Calculated properties

| Crystal | Space group | Method | Result |
|---|---|---|---|
| YPdC2 | Amm2 | PBE | density of states within about 0.2 eV of the Fermi energy 0.339 states/eV per atom; ⟨v_F⟩ 3.493 10⁵ m/s |
| Sc₂PtPdBi₂ | R3m | HSE06 | computed band gap 0.20 eV |